Relaxed structures from a DFT study of N on O's site next to N on O's site in ZrO2 (P21/c)

They can include metastable forms and reference structures, such as a clean host or a free molecule. Learned potentials proposed many of the starting structures, and made any amorphous part.

A periodic cell (N2O94Zr48, charge +4), relaxed in r2SCAN:
144
Lattice="-4.2817 -10.4501 -5.2588 4.2817 -10.4501 5.2588 -11.1779 5.2251 5.2588" pbc="T T T"
Zr -3.381 -10.219 -3.729
O -4.963 -9.11 -2.773
O -4.464 -11.808 -2.525
O -4.473 -6.575 -2.528
O -2.655 -14.881 -1.761
O -7.794 -9.598 -1.811
O -2.646 -9.576 -1.838
O -2.604 -4.217 -1.847
Zr -6.103 -5.511 -1.555
Zr -6.041 -10.656 -1.531
Zr -3.807 -13.293 -1.075
Zr -8.991 -8.065 -1.088
Zr -3.813 -8.044 -1.101
O -2.042 -17.598 -0.927
O -7.209 -12.176 -0.834
O -2.079 -12.22 -0.834
O -12.411 -6.984 -0.813
O -7.248 -7.002 -0.824
O -2.089 -6.937 -0.79
O -0.189 -19.645 -0.162
O -5.395 -14.424 -0.094
O -0.231 -14.405 -0.116
O -10.567 -9.186 -0.096
O -5.367 -9.183 -0.12
O -0.25 -9.201 -0.113
O -10.568 -3.956 -0.104
O -5.437 -4.007 -0.136
O -0.275 -3.974 -0.077
O -4.883 -11.713 0.107
O -10.079 -6.5 0.114
O -4.916 -6.505 0.103
O -3.044 -3.423 0.691
O -8.218 -8.722 0.814
O -3.023 -8.71 0.817
O -13.382 -3.456 0.834
O -8.237 -3.491 0.808
O -3.094 -13.912 0.85
Zr -1.319 -18.082 1.097
Zr -1.365 -12.871 1.082
Zr -6.452 -12.814 1.1
Zr -11.638 -7.634 1.109
Zr -6.491 -7.626 1.102
Zr -1.326 -7.61 1.104
Zr -11.634 -2.391 1.125
Zr -6.538 -2.396 1.115
Zr -1.304 -2.497 1.234
Zr 0.864 -10.326 1.388
Zr 0.905 -15.45 1.514
Zr -9.393 -10.233 1.527
Zr -4.23 -10.224 1.517
Zr -9.413 -5.015 1.529
Zr -4.256 -5.017 1.506
Zr 0.917 -5.047 1.547
Zr -4.281 -15.448 1.56
Zr -4.293 0.205 1.593
O -2.528 -16.559 1.757
O -7.665 -11.329 1.825
O -2.457 -11.273 1.791
O -12.862 -6.103 1.785
O -7.689 -6.122 1.83
O -2.517 -6.074 1.796
O -7.686 -0.873 1.819
O -2.525 -0.903 1.776
O -0.727 -14.379 2.506
O -5.849 -14.313 2.537
O -10.991 -9.133 2.527
O -5.802 -9.096 2.519
O -10.991 -3.888 2.523
O -5.817 -3.871 2.481
O -5.857 1.333 2.545
O -0.371 -9.147 2.6
O -0.669 -3.887 2.561
O -10.495 -11.807 2.729
O -5.315 -11.776 2.739
O -0.169 -11.847 2.724
O -10.527 -6.584 2.728
O -5.33 -6.548 2.725
O -5.361 -1.331 2.74
O -5.354 -17.029 2.752
O -0.244 -6.553 2.764
O -10.518 -1.35 2.76
O -3.523 -14.828 3.446
O -8.628 -9.551 3.438
O -3.461 -9.552 3.441
O -8.658 -4.337 3.44
O -3.486 -4.305 3.385
O -8.716 -14.855 3.455
O -8.674 0.82 3.474
Zr -12.066 -10.679 3.718
Zr -6.896 -10.651 3.718
Zr -1.795 -10.684 3.734
Zr -12.105 -5.452 3.691
Zr -6.922 -5.423 3.715
Zr -1.82 -5.424 3.743
Zr -12.092 -0.21 3.735
Zr -6.931 -15.896 3.756
Zr -6.927 -0.228 3.752
Zr 0.262 -13.397 4.117
Zr -9.835 -8.069 4.139
Zr -4.685 -8.041 4.146
Zr -4.673 -2.795 4.126
Zr -4.707 -13.287 4.155
Zr -9.767 -13.216 4.161
Zr -9.853 -2.841 4.155
Zr -9.805 2.312 4.181
N 1.548 -10.15 4.298
Zr 0.37 -7.897 4.266
O -2.944 -12.211 4.418
O -2.956 -6.962 4.45
O -8.082 -12.171 4.455
O -8.168 -6.868 4.536
O -8.122 -1.764 4.454
N 1.581 -11.227 4.569
O -6.223 -3.938 5.101
O -6.282 -9.15 5.15
O -1.114 -9.204 5.17
O -10.952 -6.504 5.333
O -5.782 -6.482 5.339
O -11.152 3.887 5.265
O -0.647 -11.755 5.368
O -10.955 -11.709 5.354
O -5.776 -11.705 5.376
O -0.639 -6.505 5.38
O -10.925 -1.293 5.394
O -5.777 -1.264 5.358
O -3.889 -3.461 6.034
O -9.084 -8.694 6.065
O -3.961 -8.702 6.093
O 1.185 -8.677 6.124
O -9.059 -3.584 6.144
O -9.125 1.742 6.109
Zr -7.347 -7.647 6.329
Zr -7.351 -2.382 6.32
Zr -2.236 -7.651 6.39
Zr -4.997 -4.989 6.67
Zr -5.136 -10.242 6.788
O -3.329 -6.062 7.043
O -8.563 -11.312 7.091
O -8.534 -0.873 7.051
O -8.564 -6.104 7.371
O -6.626 -3.88 7.695
O -6.708 -9.105 7.791
O -6.046 -6.624 7.927
Zr -7.308 -5.389 8.824

A periodic cell (N2O94Zr48, charge +3, net moment 1 μB), relaxed in r2SCAN:
144
Lattice="-4.2817 -10.4501 -5.2588 4.2817 -10.4501 5.2588 -11.1779 5.2251 5.2588" pbc="T T T"
Zr -3.374 -10.216 -3.726
O -4.96 -9.105 -2.762
O -4.462 -11.801 -2.514
O -4.471 -6.568 -2.52
O -2.656 -14.872 -1.761
O -7.794 -9.603 -1.815
O -2.639 -9.573 -1.829
O -2.598 -4.199 -1.842
Zr -6.048 -10.658 -1.528
Zr -6.089 -5.49 -1.548
Zr -3.81 -13.29 -1.075
Zr -8.98 -8.068 -1.099
Zr -3.812 -8.042 -1.098
O -2.043 -17.589 -0.917
O -7.216 -12.183 -0.83
O -2.081 -12.215 -0.834
O -12.402 -6.979 -0.815
O -7.239 -6.998 -0.833
O -2.09 -6.931 -0.794
O -0.182 -19.637 -0.132
O -5.394 -14.432 -0.098
O -0.238 -14.402 -0.115
O -10.56 -9.185 -0.103
O -5.37 -9.181 -0.118
O -0.247 -9.196 -0.122
O -10.568 -3.954 -0.107
O -5.419 -3.985 -0.129
O -0.273 -3.952 -0.09
O -4.895 -11.717 0.111
O -10.071 -6.497 0.11
O -4.914 -6.493 0.108
O -3.035 -3.415 0.708
O -3.095 -13.911 0.849
O -8.217 -8.718 0.811
O -3.03 -8.704 0.819
O -13.372 -3.457 0.837
O -8.238 -3.491 0.807
Zr -1.323 -18.08 1.101
Zr -1.366 -12.865 1.086
Zr -6.465 -12.824 1.101
Zr -11.635 -7.631 1.104
Zr -6.49 -7.618 1.101
Zr -1.322 -7.611 1.108
Zr -11.635 -2.384 1.125
Zr -6.536 -2.389 1.116
Zr -1.291 -2.466 1.219
Zr 0.863 -10.321 1.399
Zr 0.9 -15.438 1.521
Zr -9.395 -10.234 1.524
Zr -4.238 -10.222 1.518
Zr -9.413 -5.012 1.526
Zr -4.247 -5.003 1.512
Zr 0.917 -5.037 1.545
Zr -4.274 -15.458 1.55
Zr -4.276 0.2 1.554
O -2.515 -16.544 1.761
O -7.67 -11.331 1.82
O -2.482 -11.28 1.79
O -12.849 -6.099 1.789
O -7.681 -6.108 1.818
O -2.511 -6.073 1.796
O -7.691 -0.875 1.824
O -2.513 -0.897 1.779
O -0.716 -14.361 2.516
O -5.844 -14.32 2.529
O -10.991 -9.13 2.523
O -5.811 -9.093 2.516
O -10.986 -3.883 2.52
O -5.818 -3.871 2.491
O -5.845 1.331 2.535
O -0.433 -9.134 2.563
O -0.668 -3.877 2.55
O -5.352 -17.028 2.745
O -10.496 -11.806 2.734
O -5.328 -11.779 2.74
O -0.2 -11.838 2.706
O -10.519 -6.583 2.726
O -5.329 -6.547 2.729
O -5.355 -1.335 2.744
O -0.23 -6.563 2.765
O -10.519 -1.344 2.762
O -3.522 -14.828 3.446
O -8.636 -9.561 3.433
O -3.472 -9.552 3.44
O -3.482 -4.31 3.393
O -8.692 -14.829 3.453
O -8.661 -4.342 3.45
O -8.667 0.834 3.469
Zr -6.928 -15.893 3.748
Zr -12.072 -10.682 3.725
Zr -6.901 -10.653 3.722
Zr -1.794 -10.679 3.735
Zr -12.097 -5.449 3.693
Zr -6.922 -5.427 3.718
Zr -1.805 -5.438 3.742
Zr -12.094 -0.2 3.735
Zr -6.923 -0.228 3.747
Zr 0.291 -13.345 4.136
Zr -9.834 -8.073 4.135
Zr -4.689 -8.041 4.149
Zr -4.679 -2.806 4.136
Zr -4.706 -13.287 4.153
Zr -9.78 -13.227 4.165
N 1.483 -10.199 4.193
Zr -9.85 -2.833 4.157
Zr -9.807 2.334 4.172
Zr 0.388 -7.967 4.253
O -2.962 -12.204 4.416
N 1.717 -11.319 4.442
O -8.091 -12.166 4.459
O -2.961 -6.955 4.452
O -8.146 -6.904 4.491
O -8.12 -1.761 4.458
O -6.276 -9.158 5.144
O -6.241 -3.942 5.121
O -1.145 -9.19 5.168
O -10.946 -6.499 5.332
O -11.07 3.906 5.31
O -10.955 -11.704 5.362
O -5.778 -11.707 5.378
O -0.687 -11.742 5.378
O -5.785 -6.482 5.351
O -0.623 -6.523 5.371
O -10.93 -1.277 5.391
O -5.78 -1.266 5.364
O -3.905 -3.473 6.045
O -9.087 -8.698 6.056
O -3.959 -8.701 6.091
O 1.183 -8.671 6.128
O -9.117 1.743 6.104
O -9.087 -3.545 6.157
Zr -7.356 -7.627 6.337
Zr -7.357 -2.388 6.338
Zr -2.23 -7.646 6.386
Zr -5.038 -4.993 6.712
Zr -5.136 -10.234 6.787
O -8.565 -11.305 7.094
O -3.354 -6.072 7.054
O -8.534 -0.865 7.056
O -8.549 -6.091 7.243
O -6.664 -3.883 7.736
O -6.703 -9.1 7.782
O -6.104 -6.605 7.96
Zr -7.427 -5.393 8.898

A periodic cell (N2O94Zr48, charge +2, net moment 2 μB), relaxed in r2SCAN:
144
Lattice="-4.2817 -10.4501 -5.2588 4.2817 -10.4501 5.2588 -11.1779 5.2251 5.2588" pbc="T T T"
Zr -3.392 -10.231 -3.747
O -4.988 -9.128 -2.75
O -4.639 -11.816 -2.542
O -4.477 -6.57 -2.507
O -7.746 -9.652 -1.942
O -2.591 -14.802 -1.812
O -2.662 -9.586 -1.828
O -2.569 -4.209 -1.823
Zr -6.076 -5.463 -1.533
Zr -6.001 -10.593 -1.44
Zr -3.796 -13.304 -1.077
Zr -8.961 -8.08 -1.12
Zr -3.798 -8.036 -1.103
O -7.198 -12.177 -0.918
O -2.082 -17.394 -0.798
O -2.11 -12.173 -0.803
O -12.392 -6.957 -0.819
O -7.237 -6.997 -0.834
O -2.098 -6.933 -0.803
O -0.22 -19.616 -0.112
O -5.387 -14.402 -0.118
O -0.232 -14.394 -0.108
O -10.542 -9.19 -0.121
O -5.378 -9.176 -0.1
O -0.244 -9.181 -0.115
O -10.566 -3.965 -0.112
O -5.378 -3.959 -0.118
O -0.234 -3.969 -0.119
O -4.899 -11.703 0.126
O -10.057 -6.52 0.108
O -4.926 -6.495 0.124
O -8.181 -8.771 0.742
O -3.062 -13.943 0.811
O -3.056 -8.71 0.811
O -13.368 -3.503 0.82
O -8.231 -3.516 0.796
O -3.018 -3.481 0.807
N -2.494 -0.82 0.868
Zr -1.351 -18.059 1.102
Zr -6.477 -12.841 1.09
Zr -1.334 -12.841 1.107
Zr -11.644 -7.627 1.106
Zr -6.499 -7.611 1.111
Zr -1.326 -7.628 1.109
Zr -1.184 -2.61 1.14
Zr -11.64 -2.391 1.111
Zr -6.537 -2.403 1.111
Zr -4.261 -15.461 1.53
Zr 0.904 -15.438 1.529
Zr -9.401 -10.236 1.516
Zr -4.24 -10.223 1.547
Zr 0.901 -10.238 1.546
Zr 0.972 -5.072 1.537
Zr -9.421 -5.016 1.521
Zr -4.241 -5.019 1.54
Zr -4.398 0.28 1.464
O -2.524 -16.546 1.817
O -7.673 -11.335 1.798
O -2.525 -11.328 1.821
O -12.879 -6.136 1.822
O -7.704 -6.14 1.83
O -2.515 -6.106 1.822
O -7.685 -0.881 1.822
O -5.834 -14.323 2.506
O -0.681 -14.343 2.525
O -10.978 -9.114 2.509
O -5.828 -9.092 2.512
O -0.663 -9.131 2.516
O -0.612 -3.955 2.549
O -10.995 -3.891 2.516
O -5.816 -3.873 2.505
O -5.859 1.366 2.518
O -5.348 -17.019 2.744
O -10.481 -11.803 2.741
O -5.354 -11.787 2.742
O -10.529 -6.568 2.744
O -5.351 -6.552 2.747
O -0.187 -6.589 2.743
O -10.509 -1.349 2.743
O -5.334 -1.321 2.725
O -0.206 -11.811 2.774
O -8.649 -14.786 3.431
O -3.511 -14.812 3.444
O -8.626 -9.53 3.399
O 1.72 -9.483 3.385
O -8.638 -4.326 3.401
O -3.481 -4.344 3.429
O -8.651 0.865 3.444
O -3.511 -9.569 3.451
Zr -6.917 -15.89 3.735
Zr -12.045 -10.673 3.749
Zr -6.922 -10.661 3.722
Zr -1.807 -10.682 3.73
Zr -1.772 -5.467 3.745
Zr -12.091 -5.446 3.734
Zr -6.928 -5.435 3.732
Zr -12.072 -0.232 3.716
Zr -6.935 -0.233 3.743
Zr -4.707 -13.286 4.147
Zr -4.668 -2.816 4.129
Zr -9.806 2.398 4.129
Zr -9.811 -13.262 4.163
Zr 0.377 -13.31 4.172
Zr -9.836 -8.055 4.156
Zr -4.706 -8.05 4.16
Zr 0.483 -8.048 4.15
Zr -9.843 -2.856 4.15
O -2.993 -12.203 4.432
O -2.979 -6.954 4.449
O -8.119 -12.158 4.466
O -8.156 -6.89 4.51
O -8.125 -1.733 4.459
N 1.87 -11.649 4.928
O -6.272 -9.179 5.139
O -1.146 -9.167 5.135
O -6.244 -3.954 5.13
O -10.985 3.909 5.323
O -10.931 -11.706 5.385
O -5.788 -11.722 5.376
O -0.737 -11.713 5.378
O -10.95 -6.494 5.386
O -5.795 -6.492 5.372
O -0.644 -6.486 5.371
O -10.927 -1.28 5.373
O -5.778 -1.279 5.36
O -9.058 -8.762 6.028
O -9.04 -3.577 6.028
O -3.919 -3.468 6.04
O -3.948 -8.704 6.08
O 1.167 -8.672 6.072
O -9.099 1.724 6.064
Zr -7.341 -2.413 6.338
Zr -7.363 -7.623 6.367
Zr -2.232 -7.59 6.356
Zr -5.127 -10.231 6.777
Zr -5.094 -4.995 6.758
O -8.572 -11.339 7.11
O -3.386 -6.076 7.066
O -8.527 -0.922 7.092
O -8.638 -6.259 7.269
O -6.689 -9.102 7.774
O -6.693 -3.892 7.762
O -6.196 -6.551 7.981
Zr -7.711 -5.36 8.944
